Computed values

compound & symmetry & system & theory & remark & result \\
\hline
initially bare NbN(100), after replacing 2.6 N per nm² by O & - & removal of one surface atom as NbO2(g), 0.78 nm² cell & r2SCAN+rVV10 & not checked against measurements; a rebuilt layer, which a real surface needn't reach; an upper bound & removal energy at the easiest site found, with any ligands taken from the surface 8.02 eV \\
amorphous InZnO_x (In/Zn = 1/3) & - & O atom (bonded to 4 Zn; 3.59 Å from the defect) at interstitial H (charge -1; as a hydroxyl; nearest metals Zn at 2.5 Å, Zn at 2.6 Å, Zn at 2.7 Å, Zn at 2.7 Å and In at 2.9 Å) & r2SCAN & such values missed their lab check; a learned potential made the glass; it may ionize in a larger cell; metals trap two of the electrons, and in HSE06 such forms are almost never as stable as charge +1; includes a lasting rearrangement of the glass & nuclear quadrupole coupling constant C_Q of ¹⁷O 2.82 MHz; η$_{Q}$ 0.73 \\
diamond cubic Si & Fd-3m & Au on Si's site next to Sn on Si's site, net spin 1 μB at charge 0 and 0 μB at charge -1 & r2SCAN & such energies were too low in their lab check & vertical emission energy for radiative capture of an electron by the defect in charge state 0 0.08 eV; E$_{opt}$ (vertical), electron photoionization to the conduction band from charge -1 0.28 eV; photon energy of vertical emission on hole capture at charge -1, if radiative 0.49 eV; vertical photoionization energy for hole emission from charge state 0 0.69 eV \\
α-cristobalite SiO$_{2}$(101) with a single-silanol density of 4.9 nm⁻² & - & band of the Mo-Cl stretch of Cl bonded to Mo (mixed with the skeletal bend at Mo bonded to three Cl and two O; one mode per cell) at the reacting site before the step O-MoOCl3* + H2S → O-MoOCl2(SH)* + HCl (earlier: MoOCl4 binds at O-H and loses Cl as HCl), 1.6 nm² supercell & PBEsol & - & average length of the bonds undergoing the stretching vibration 2.313 Å \\
the reaction SiH3CH3* → SiH2CH3* + H* on Si-terminated PtSi(011) (axes b < a < c) precovered with 6.3 Cl per nm² & - & 1.58 nm² cell & harmonic transition-state theory on RPBE//rev-vdW-DF2 & the surface itself rearranges; the reactant is unbound in this method, so this means little & log10 k$_{fwd}$ (s⁻¹) at 200 °C -2.0; log10 k$_{fwd}$ (s⁻¹) at 300 °C 0.2; log10 k$_{fwd}$ (s⁻¹) at 400 °C 1.7 \\
β-Si3N4(0001) with 6.0 NH2 and 6.0 NH per nm² & - & band of the Si-N stretch of NH2 bonded to Si (2 modes per cell) at the reacting site before the step N-H* + SiMe2(NMe2)2 → N-SiMe2(NMe2)* + HNMe2, 1.5 nm² cell & PBEsol & - & average length of the bonds undergoing the stretching vibration 1.732 Å \\
short-circuited Ru(0001)/ZrO$_{2}$(111)/Ru(0001) capacitor with a polar Pca2_1 film & - & 6 cation planes thick, hcp Ru strained to fit the film, abrupt single-domain model, polarization counted from cubic fluorite, with 1/2 H added for each outermost cation at its top interface & TASK on r2SCAN+rVV10 geometries & not checked against measurements; such voltages were far off in lab checks, mostly with the wrong sign & V$_{bi}$ at D = 0 (top electron barrier minus bottom) 0.00 V \\
hafnium zirconium oxide (HfZrO$_{4}$) & No. 7 & ($\mathrm{V_{O}}$–$\mathrm{Mg_{Hf}}$) defect complex, polar orthorhombic phase, Hf and Zr in alternate (001) planes, charge -1, spin 1/2, on the O site with 2 Hf and 1 Zr at a mean 2.11 Å, about C1 symmetry, nucleus: Mg with 5 O at 2.09 to 2.19 Å, part of the defect, 3.97 Å from the atom with the most spin & DD-PBE0 on HSE06 geometries & - & magnesium-25 quadrupole coupling constant eQV_zz/h -7.50 MHz; local spin population from Voronoi analysis 0.113 electrons \\
substitutional Zr at the Nb site 1.2 Å below the Si-terminated NbSi$_{2}$(10$\bar{1}$2) surface & - & - & rev-vdW-DF2 & this method missed its lab check on pure metals & substitution energy of Zr for Nb relative to bulk Zr and bulk Nb -0.32 eV; energy of segregation from the corresponding site 4.1 Å deep to this site (negative if favorable) -0.45 eV \\
the reaction IrCl(CO)3* → Ir(CO)3* + Cl* on Si-terminated IrSi(011) (axes b < a < c) precovered with 19.1 Ir per nm² & - & 1.57 nm² cell & harmonic transition-state theory on optB88-vdW//rev-vdW-DF2 & the same calculation in rev-vdW-DF2 missed its lab check on clean surfaces' barriers; may be too fast, as any rise to the separated fragments isn't counted & log10 of the reactive sticking coefficient at 300 °C 0.0 \\
clean In$_{0.5}$Ga$_{0.5}$As(110) slab & - & S atom (in F3S, which has no bond to the surface; bonded to 3 F) of reacted SF6 (split into F3S (with no bond to the surface), F (on In), F (on As) and F (on Ga)), adsorbed at an areal density of 0.69/nm² & r2SCAN on r2SCAN+rVV10 geometries & the alloy is an ordered stand-in; other products may be lower; less sure, as electrons probably drifted into a level that the hole pulls down; a charge-transfer final state, so the main line may lie higher & QTAIM charge of S in the presence of the core hole, including the hole's charge 2.08 e; Bader electrons gained by the adsorbate upon core-hole creation (overestimates the charge transfer) 0.67 \\
CH3CH(CH3)OH adsorbed on Ru(0001) precovered with 5.9 CH3 per nm² & - & 1.02 nm² cell & optB88-vdW//rev-vdW-DF2 & the same calculation in rev-vdW-DF2 missed its lab check on clean surfaces & adsorption energy, with more negative values meaning stronger binding -0.80 eV; weakening of adsorption relative to the clean surface (positive if weaker) 0.16 eV \\
Zr diffusion along the coincidence interface of Cu(111) with Si-terminated 3C-SiC(111) & - & 13:9 supercell match, relative rotation 13.9°, with the strain (-1.4% and -1.4%) applied to SiC & PBEsol & the same calculation in r2SCAN missed its lab check; an idealized interface; may depend on the cell's width & segregation energy referenced to the solute's lowest-energy site in bulk Cu (negative values favor segregation) -1.01 eV \\
alpha-Al2O3 & R-3c & Mo on Al's site, charge -1, spin 1, about C3 symmetry, nucleus: Al with 6 O at 1.80 to 2.00 Å, 3.29 Å from the atom with the most spin, mean of 3 alike & HSE06 & - & ²⁷Al nuclear quadrupole coupling constant (NQCC) -4.55 MHz; quadrupolar asymmetry parameter η$_{Q}$ 0.64; local spin population from Voronoi analysis 0.004 electrons; atomic s spin population ρ$_{s}$ (PAW sphere) 0.001 electrons; site-projected net spin of p character (PAW sphere) 0.001 electrons; d contribution to the site's PAW-sphere spin magnetisation 0.001 electrons \\
layered hexagonal (held flat) GaN with Li on 8.33% of the cation sites and P on 8.33% of the cation sites & - & stress-free, one quasi-random Ga40Li4P4N48 cell & r2SCAN+rVV10 & - & effective CN of N 3.5; mean bond length at N sites 1.903 Å \\
Sn interstitial in a-Ru$_{46}$W$_{28}$N$_{26}$ & - & seeded in the largest open-volume sites and relaxed, site-averaged & PBEsol on r2SCAN geometries & not checked against measurements; a learned potential made the glass & E$_{sol}$ vs. bulk Sn 0.36 eV \\
single Cl atom on free-standing monolayer hexagonal BN with a one-ring nanopore of six missing atoms, rimmed by 6 atoms each with one H & - & - & transition-state theory on rev-vdW-DF2 on r2SCAN+rVV10 geometries & not checked against measurements; rough, by a factor of ten or more; no tunnelling & decadic logarithm of the rate coefficient in s⁻¹ for surmounting the through-sheet barrier from the landing site at 25 °C 0.7; decadic logarithm of the rate coefficient in s⁻¹ for surmounting the through-sheet barrier from the landing site at 400 °C 7.5 \\
monoclinic ZrO$_{2}$ & No. 14 & ($\mathrm{Y_{Zr}}$–$\mathrm{C_{O}}$) defect complex, charge +2, spin 1/2, on the O site with 3 Zr at a mean 2.09 Å, about C1 symmetry, nucleus: C with 2 O at 1.37 to 1.40 Å, 2 Zr at 2.31 to 2.54 Å and 1 Y at 2.67 Å, part of the defect and with the most spin & PBEsol on HSE06 geometries & - & isotropic ¹³C hyperfine coupling constant 59.2 MHz; b(¹³C) (where A∥ = a + 2b) 48.0 MHz; local spin population from Voronoi analysis 0.455 electrons \\
gaseous WO2F & - & name: fluorodioxotungsten & binary-encounter-Bethe (BEB) theory on G0W0 levels//ωB97X-D3(BJ) & not checked against measurements & total electron-impact ionization cross section at 100 eV 8.56 Å²; total electron-impact ionization cross section at 200 eV 7.45 Å²; total electron-impact ionization cross section at 500 eV 4.73 Å²; total electron-impact ionization cross section at 1000 eV 2.96 Å² \\
reaction Ni(cyclo[C(CHCH3)CHCHCHCH])(EtCp)* → Ni(EtCp)* + cyclo[C(CHCH3)CHCHCHCH]* on Al-terminated Ni2Al3(10-11) & - & - & rev-vdW-DF2 & this method missed its lab check & activation energy from the adsorbed reactant 0.31 eV \\
cubic Rh & No. 225 & manganese as a solute on the (111) face, unreconstructed vicinal (332), close-packed B-type steps (triangular microfacet), terrace width 12.3 Å, one Mn per 8.0 Å of step length, Mn adatom at an hcp terrace site & PBEsol & - & height relative to the unrelaxed terrace 1.81 Å; minimum Mn-Rh distance 2.45 Å \\
HfO$_{2}$($\bar{1}$11) (monoclinic, hydroxylated, 2.3 terminal OH + 2.3 bridging OH + 2.3 H$_{2}$O per nm²) & - & C atom (in C12H33HfN4; bonded to 2 H, N and C; one of 4 alike) of reacted Hf(NEtMe)4 (turned into C12H33HfN4 (with H from the slab, on Hf and O)), adsorbed at an areal density of 0.76/nm² & PBEsol ΔSCF on r2SCAN+rVV10 geometries & its lab check passed, but had no case like this; other products may be lower & E$_{B}$(C 1s) (adsorbate-free surface E$_{vac}$ = 0, calibrated to one experimental line) 290.48 eV \\
amorphous phase of GeS$_{2}$ & - & reaction Ge-S + H2 → Ge-H + H-S of one molecule with one Ge-S bond, in the transition state of attack at Ge bonded to 4 S, leaving S bonded to 3 Ge at 76° and 81° to the reacting bond, a single 2.33 Å bond selected for low TS energy & r2SCAN+rVV10 & a learned potential made the glass; a higher saddle may lie on the way & imaginary wavenumber ν̃‡ with the spectator glass atoms fixed 236 cm^-1; Ge–S distance for the scissile bond (attacked to departing atom) 3.57 Å; separation between the Ge under attack and the incoming molecule's attacking H 1.94 Å; r(attacking H···transferred H) 0.82 Å; separation between the departing sulfur and the hydrogen being transferred 2.07 Å \\
oxygen vacancy with incorporated sulfur near the interface between amorphous Al$_{2}$O$_{3}$ and the amorphous InGaZnO$_{4}$ beneath it & - & at a depth of 0.4 Å in amorphous Al$_{2}$O$_{3}$ from interface 2 & HSE06 & one site in one model; includes a wider rearrangement of the stack; a lower state of another sort isn't counted; an unsure charge correction; a lower structure may be missing; the defect moves or rebonds away from this site; its depth differs with its charge; not checked against measurements & ΔE$_{pass}$ vs. orthorhombic S$_{8}$ (exothermic < 0), E$_{F}$ at midgap of a-InGaZnO$_{4}$ -0.72 eV; passivation reaction energy (negative if exothermic) from H$_{2}$S, releasing H$_{2}$, Fermi level at mid-gap of amorphous InGaZnO$_{4}$ -0.29 eV \\
the reaction Ta((CH3)3CN)(N(CH3)2)(NH2)* → Ta((CH3)3CN)(HN(CH3)2)(NH)* on N-terminated ε-TaN(10-11) & - & - & rev-vdW-DF2 & - & nitrogen-hydrogen distance in the activated complex (bond being broken) 1.29 Å; N-H separation at the saddle point for the nascent bond 1.35 Å; modulus of the imaginary harmonic frequency of the transition structure on a rigid slab 1305 cm^-1; net QTAIM charge on the adsorbate in the transition state -0.17 e; zero-point energy correction to the forward activation energy -0.12 eV \\
amorphous InZnO_x (In/Zn = 2/1) & - & Zn atom (bonded to 4 O; 2.78 Å from the defect) at interstitial H (charge +1; as a hydroxyl; nearest metals In at 2.6 Å, In at 2.7 Å, In at 2.7 Å, Zn at 2.8 Å and In at 2.9 Å) & LAK on r2SCAN geometries & such values missed their lab check; a learned potential made the glass; includes a lasting rearrangement of the glass & ⁶⁷Zn C_Q -30.0 MHz \\
periclase (MgO) & - & $\mathrm{Sb_{Mg}}$ center, -1 charge state, excluding phonon scattering by free carriers & PBEsol (partly with r2SCAN force constants) + T-matrix and Boltzmann transport & the same calculation in r2SCAN missed its lab check on dopants that give free carriers; the defect's scattering is probably a little low; may not be converged in the phonon mesh & number density of defects degrading the 300 K lattice thermal conductivity by 10% 4.3e+18 per cm³; number density of defects degrading the 300 K lattice thermal conductivity by 50% 7.7e+19 per cm³ \\
amorphous InGaZnO4 (cooled at 3 K/ps) & - & In atom (bonded to 6 O at 2.07 to 2.30 Å), defect-free, quenched sample 6 & HSE06 on r2SCAN geometries & such values missed their lab check, which had only other elements; a learned potential made the glass & ¹¹⁵In C_Q 250 MHz \\
clean rutile SnO$_{2}$(110) surface & - & etch step *SnCl2 + HCl(g) → *SnCl2-Cl + H (on 1 O) (HCl splitting its H-Cl bond; once the site has reacted with 2 HCl), 1.29 nm² supercell & r2SCAN+rVV10 & a surface atom is also pulled from its site; other bonds change too; sensitive to the slab's thickness; the product isn't quite the equation's & ZPE correction to the reaction energy (separated reactants → product) 0.14 eV \\
TS2 of aqueous Si-N scission by OH⁻ (silicon nitride modeled as the cluster SiF$_{3}$-NHSiH$_{3}$) & - & 6 further explicit waters, etchant at 1 mol/L, associative path; at this point: Si-O forms & B3LYP-D4/C-PCM & - & distance between the central Si and the leaving N 1.778 Å; abs(ν$_{imag}$) 58 cm^-1; r(Si–O, forming) 2.776 Å; angle of the bond being formed to the leaving-group bond 88 ° \\
P on S's site in free-standing monolayer WS2 (2H) under 4% biaxial tension & - & - & rev-vdW-DF2 & a lower bound, as the guest's own compounds aren't counted; not checked against measurements & formation energy of the neutral defect under W-rich conditions, with P from black P 0.51 eV; formation energy of the neutral defect under S-rich conditions, with P from black P 1.68 eV \\
free-standing wz-GaN(10$\bar{1}$0) (bulk space group P6_3mc, thickness of 6 cation layers) & - & 2×1 cell, bare, 1 In_Ga per 33 Å² cell, dopants in the second cation layer & r2SCAN+rVV10 & not checked against measurements & mean CN_eff(In) 3.9; mean distance from In to its bonded neighbours 2.125 Å; ⟨q$_{Bader}$⟩ of In 1.54 e; average bond vector change in regions remote from the dopants 0.00 Å \\